Q: What does PBEsol give for ordered Ga<sub>0.75</sub>Al<sub>0.25</sub>As<sub>0.75</sub>Sb<sub>0.25</sub> (R3m, #160)?
A: The lowest optical phonon at the zone centre (negative if imaginary) is 40.83 cm⁻¹.

Q: What does SevenNet-0 (machine-learned potential) give for MgLu2SiO6 (I4/m)?
A: The lowest optical phonon at the zone centre (negative if imaginary) is -202.0 cm⁻¹.

Task: estimate the SevenNet-l3i5 (machine-learned potential) result for MnPtNi<sub>4</sub> (Cmmm, #65) (uniaxial [100] strain of +1.5%, laterally clamped).
Answer: lowest optical phonon at the zone centre (negative if imaginary) 115.6 cm⁻¹

Q: What does r2SCAN give for Ga<sub>2</sub>Al<sub>5</sub>Sb<sub>7</sub> (R3m, #160)?
A: The lowest optical phonon at the zone centre (negative if imaginary) is 29.18 cm⁻¹, the mean lattice thermal conductivity at 300 K is 36.26 W/(m K), the lattice thermal conductivity across the c axis at 300 K is 40.38 W/(m K), the lattice thermal conductivity along the c axis at 300 K is 28.01 W/(m K) and the mean lattice thermal conductivity at 300 K with a single isotope of each element is 37.21 W/(m K).

Task: estimate the r2SCAN result for CrMn2Ni (P4/mmm) (+1.5% uniaxial strain along [100]) (remark: doubtful).
Answer: lowest optical phonon at the zone centre (negative if imaginary) 174.0 cm⁻¹

Q: What does HSE06 give for BaPt4Cd (F-43m) (+2% biaxial strain in the (001) plane, other dimensions held)?
A: The lowest optical phonon at the zone centre (negative if imaginary) is 52.03 cm⁻¹.

Task: estimate the EAM (force field) result for PtNi3 (R-3m).
Answer: lowest optical phonon at the zone centre (negative if imaginary) 67.77 cm⁻¹

Task: estimate the SevenNet-l3i5 (machine-learned potential) result for Ta2Si3C5 (P3m1) (-0.75% uniaxial strain along [0001]).
Answer: lowest optical phonon at the zone centre (negative if imaginary) 50.17 cm⁻¹

Task: estimate the r2SCAN result for HgMg3O4 (P-4m2).
Answer: lowest optical phonon at the zone centre (negative if imaginary) -33.98 cm⁻¹

Q: What does HSE06 give for Sc<sub>4</sub>Bi<sub>2</sub>AsTe (Cmmm, #65)?
A: The lowest optical phonon at the zone centre (negative if imaginary) is 63.48 cm⁻¹.

Q: What does PET-OMat-S (machine-learned potential) give for dolomite CaMgC<sub>2</sub>O<sub>6</sub> (R-3, #148)?
A: The lowest optical phonon at the zone centre (negative if imaginary) is 149.3 cm⁻¹.

Task: estimate the HSE12 result for ScZr<sub>2</sub>Al (P4/mmm, #123).
Answer: lowest optical phonon at the zone centre (negative if imaginary) 95.97 cm⁻¹

Task: estimate the PBEsol result for Y<sub>6</sub>Al<sub>2</sub>O (Fm-3m, #225).
Answer: lowest optical phonon at the zone centre (negative if imaginary) 50.28 cm⁻¹, electron-phonon coupling constant λ 0.343 and electrons' mean free path at 300 K 5.499 nm

Q: What does PBEsol give for MgLa<sub>2</sub> (Cmcm, #63)?
A: The lowest optical phonon at the zone centre (negative if imaginary) is 21.42 cm⁻¹.

Task: estimate the LDA result for CsIO<sub>3</sub> (R3m, #160) (cell parameters taken from RbIO<sub>3</sub>).
Answer: lowest optical phonon at the zone centre (negative if imaginary) 116.7 cm⁻¹

Q: What does PBEsol give for Li3BiTe4 (Cmmm)?
A: The lowest optical phonon at the zone centre (negative if imaginary) is 35.92 cm⁻¹.